Computed values

## Ru2Al3 (I4/mmm), P trapped at a vacancy of Al, the lowest of the inequivalent Al sites
PBEsol on rescaled r2SCAN geometries results
remark: not checked against measurements
log10 of the vacancies per host atom needed to trap half of the P (100 °C): -80.4
log10 of the vacancies per host atom needed to trap half of the P (400 °C): -44.9
log10 of the vacancies per host atom needed to trap half of the P (800 °C): -28.5

## reaction Rh(hfac)(CO)2* → Rh(CF3C(O)CC(CF3)O)(CO)2* + H* on Rh(211) precovered with 10.1 H per nm², 1.78 nm² cell, hfac: hexafluoroacetylacetonate
harmonic transition-state theory on RPBE//rev-vdW-DF2 results
remark: the barrier may be far too high, as the path may not begin at the reactant's lowest pose; may be too fast, as any rise to the separated fragments isn't counted; the reactant is unbound in this method, so this means little
log10 of the forward rate constant in s⁻¹ (200 °C): 4.2
log10 of the forward rate constant in s⁻¹ (300 °C): 5.9
log10 of the forward rate constant in s⁻¹ (400 °C): 7.2

## Si(111) with a full monolayer of CH₃ in on-top sites, surface Si atom (bonded to 3 Si, and to F of the adsorbate; 2.0 Å below the adsorbate-free surface's top heavy atom) beside reacted XeF2 (split into Xe (with no bond to the surface), CH3F (with CH3 from the slab, with no bond to the surface) and F (on Si)), coverage 0.87 per nm²
HSE06 ΔSCF on r2SCAN+rVV10 geometries results
remark: its lab check passed, but had no case like this; other products may be lower
core-level Si 2p3/2 binding energy (from the vacuum level of the adsorbate-free surface, calibrated to one measured line): 104.32 eV
core-level Si 2p3/2 binding-energy shift (relative to the substrate's own line): 1.18 eV

## aqueous scission of the Si-Si bond in SiH₂-Si by HF together with H₃O⁺ on the edge of a 10-atom silicon cage terminated with H, a cluster model of Si (100), 3 further explicit waters, etchant at 1 mol/L, its parts already together, direct path with no adduct
ωB97M-V/SMD//B3LYP-D4 results
remark: this method missed its lab check; the change with temperature is unreliable
Gibbs energy barrier at 80 °C (largest rise from the reactants or any minimum reached first): 139.2 kJ/mol
log10 of the Eyring rate per bond in s⁻¹ (80 °C, 1 mol/L of preassociated etchant): -7.7

## wurtzite zinc oxide, N_O-V_Zn pair, net spin 0 μB at charge +3 and 1 μB at charge +2, in a metastable form at charge +2
DFT-HSE06 results
remark: it has rearranged away from the named sites; the same atoms are lower as another defect; one charge is never the lowest (negative U); from an extrapolated curve; such values missed their lab check
relaxation energy (charge +2, from the geometry of charge +3): 1.44 eV
Huang Rhys factor (charge +2, from the geometry of charge +3): 44

## indium gallium zinc oxide (ZnInGaO₄) (R3m, rhombohedral), Co_In defect, ordered model, charge +1, 1 unpaired electron, no free-carrier scattering, 1e20 defects/cm³, averaged over directions
HSE06 (partly with r2SCAN force constants) + T-matrix and Boltzmann transport results
remark: the same calculation in r2SCAN missed its lab check on dopants that give free carriers; leaves out scattering by the defect's spin or reorientation; the change in the bonds probably reaches beyond the atoms calculated; the real, disordered material conducts heat much less well
lattice thermal conductivity at 300 K (with only the defect's mass change): 23.7 W/(m K)

## H at an O vacancy site in amorphous Sn Zn oxide with Sn and Zn in the atomic ratio 1:1, mean over sites, Fermi level at the conduction band minimum, against ½O2 and ½H2
DD-PBE0 results
remark: a learned potential made the glass; not checked against measurements
formation energy (charge +1): 3.34 eV

## cleavage of the Si–C bond in Si(OH)₃-CH₃, a molecular model of low-k organosilicate glass, by the HF₂⁻ ion in water, 6 further explicit waters, etchant at 1 mol/L, associative path
PBE0-D3(BJ)/SMD//B3LYP-D4 results
remark: this method missed its lab check
Gibbs energy barrier at 25 °C (largest rise from the reactants or any minimum reached first): 154.0 kJ/mol
log10 of the Eyring rate per bond in s⁻¹ (25 °C, 1 mol/L of etchant): -14.2

## monoclinic hafnium oxide (P2₁/c, monoclinic), Ca_Hf-Ta_Hf pair, charge -2, spin 1/2, about C1 symmetry, nucleus: O with 3 Hf at 2.09 to 2.29 Å and 1 Ta at 2.26 Å, 2.26 Å from the atom with the most spin
DFT-HSE06 results
principal ¹⁷O hyperfine value (smallest in size): 2.78 MHz
principal ¹⁷O hyperfine value (middle in size): 4.92 MHz
principal ¹⁷O hyperfine value (largest in size): -7.66 MHz
core-polarization part of the isotropic ¹⁷O hyperfine coupling: 1.47 MHz

## tantalum disilicide (TaSi₂) (P6₂22, hexagonal), Nᵢ defect, under 1 bar each of NH3 and H2, if no compound forms
RPBE on rescaled r2SCAN geometries results
remark: not checked against measurements
log10 of the solubility in N atoms per host atom (100 °C): -35.1
log10 of the solubility in N atoms per host atom (400 °C): -19.0
log10 of the solubility in N atoms per host atom (800 °C): -11.4

## 4H-silicon carbide, S_Si defect, 4H polytype, charge +2, C3v symmetry, local vibrational mode: the highest of 3, mostly of atoms other than the defect's S, in a phonon gap
PBEsol at r2SCAN's lattice results
remark: its lab check passed, but had no case like this
harmonic wavenumber: 700 cm-1

## gallium arsenide (GaAs) (F-43m, cubic), N-on-As substitution at the Ga-core perfect 60° dislocation, Burgers vector 1/2⟨110⟩, line along ⟨110⟩, glide plane (111), core structure: glide set, with a 5/7 ring and a single period, one defect per 16.0 Å of line
HSE06 on r2SCAN geometries results
remark: the same calculation in r2SCAN missed its lab check in Si
binding energy to the dislocation (positive if they attract, charge 0): 1.02 eV